{"formula": "P21/c monoclinic phase of Hf₀.₅Zr₀.₅O₂ with Ca dopants at 3.12% of cation sites and charge-neutralizing O vacancies at 1.56% of sites", "case": "+3% biaxial strain relative to the polar phase's (111) plane, lowest-energy orientation for this phase, one Zr₁₆Hf₁₅CaO₆₃ SQS cell", "xc": "r²SCAN+rVV10", "Ca effective coordination number": 5.9, "mean bond length around Ca [Å]": 2.288, "Hf effective coordination number": 6.6, "mean bond length around Hf [Å]": 2.127, "Zr effective coordination number": 6.6, "mean bond length around Zr [Å]": 2.141}